crystal & symmetry & system & theory & remark & result \\
\hline
Ti3Nb2 & I4/mmm & - & HSE06 hybrid DFT & - & density of states within about 0.2 eV of the Fermi energy 1.194 states/eV per atom \\
Ni3B (trinickel boride) & Cmcm & (1 0 0) slab, 6.8 Å thick layer & DFT (PBEsol) & - & specific surface energy 2.94 J/m^2 \\
Cd5ZnSe5Te & P3 & Cl_Se (site 2 of 3), sublattice concentration 1/15 & HSE06 hybrid DFT & - & computed largest E_g near the Fermi energy 1.476 eV; computed energy gap between occupied and unoccupied states 0.000 eV \\
HfMn2P2 & - & (100) surface slab, film thickness ~8 Å, plane indexed on the ordered lattice, Fe replacing the outermost Mn atoms & DFT (PBEsol) & - & WF 4.62 eV \\
Au6Cu5In(0 0 1) & P2/m & 19.9 Å thick layer & HSE06 hybrid DFT & - & density of states within about 0.2 eV of the Fermi energy 0.241 states/eV per atom \\
Ta2CrS6 & C2/m & two-dimensional structure, 1-layer slab & rVV10 & - & E_form -0.95 eV atom⁻¹ \\
MgCdZnTe3 & - & (010) surface slab, slab thickness of about 9 Å, surface indexed in the ordered cell & vdW-DF-C09 & - & ionisation energy 5.45 eV \\
Ti5Mo3C2N2 & C2 & P_C (next to 3 Mo and 3 Ti), sublattice concentration 1/6 & BEEF-vdW & - & density of states within about 0.4 eV of the Fermi energy 0.709 states/eV per atom \\
Cs2MoOF5(1 0 0) & I4mm & 12.9 Å thick layer & DFT (PBEsol) & - & magnetization M 0.11 μB per atom \\
beta-cobalt pyroarsenate(1 1 0) & C2/m & 14.9 Å thick layer & r2SCAN+rVV10 & doubtful: the cells may differ in a second way, such as a distortion that only some of them made, so their differences needn't come from the stated change & electron affinity 4.79 eV \\
KLaTi2O6 & Amm2 & - & DFT (PBEsol) & - & cell parameter a 7.798 Å; cell parameter along the b axis 5.494 Å; unit-cell parameter c 5.495 Å \\
Ga3Al4P6As & R3m & V_Ga^{×} (next to 3 As and 1 P), pure-element reservoirs, 56-atom supercell & HSE06 hybrid DFT & doubtful: it includes the strain energy of another functional's geometry & defect formation energy 4.18 eV \\
InAl3Sb4 & Cm & (010) surface, 4.4 Å film & HSE06 hybrid DFT & - & computed direct gap E_g,dir 2.091 eV \\
ScPd6Sn2 & P-62m & Sc_Pd^{×} (13-fold site), pure-element reservoirs, 27-atom supercell & r2SCAN meta-GGA & - & defect formation energy -0.29 eV \\
CdSn3Se4(1 1 0) & P4/mmm & 11.8 Å thick layer & BLYP & doubtful: it includes the strain energy of another functional's geometry & specific surface energy 0.09 J/m^2 \\
3R-copper aluminum oxide(11-20) & - & 8.5 Å thick layer & HSE06 hybrid DFT & - & computed energy gap 3.06 eV \\